clean Co(0001), ordered monolayer of the phosphonic acid C2H7O3P (R-PO(OH)2 → RPO3H* + ½ H2, R = ethyl), 4.76 molecules per nm², 1 per cell by BEEF-vdW on rev-vdW-DF2 geometries (remark: not checked against measurements; uncertain by about 0.2 μB) → spin moment change Δm$_{s}$ of the FM slab on coating 0.0 μB per molecule